crystal  case  functional  remark  result
(101)-oriented alpha-cristobalite SiO2 with a silanol number of 4.9 OH/nm2 (all single silanols)  reaction O-AlMe2* + H2 → O-AlHMe* + CH4 (co-reactant's ligand exchange; following O-H* + AlMe3 → O-AlMe2* + CH4; the grafted Al is bonded to one O and one OH of the surface), 1.63 nm² surface cell  r2SCAN+rVV10  this method missed its lab check on barriers  energy barrier relative to the adsorbed reactants 1.65 eV; ΔETS (vs. separated reactants) 1.60 eV; activation barrier for the reverse reaction, starting from the adsorbed products 1.26 eV
isolated Hf atom on free-standing monolayer h-BN with a tetravacancy (one N and its 3 neighbours removed) whose 6 rim sites are occupied by O  -  HSE06+rVV10 on r2SCAN+rVV10 geometries  the same calculation in r2SCAN+rVV10 missed its lab check  E_bind at the most favourable binding site, free-atom reference, positive when bound 1.14 eV; transition-state energy for penetration relative to the free atom -0.66 eV; ΔE_min (ref. adatom on pristine sheet) -0.36 eV; energy relative to an adatom on the pristine sheet at the transition state for passing through 0.12 eV